{"compound": "monoclinic Ba2Ag2ThTe5", "space_group": "C2/m", "method": "r2SCAN+rVV10", "density [g/cm3]": 6.65, "energy relative to competing phases [meV/atom]": -13, "E_coh [eV/atom]": 4.27}